Mn-Co-Pt-Ni compound MnCoPtNi in Pmmm, No. 47 / GGA-PBE / maximum distance from Ni to its first-shell neighbors 2.625 Å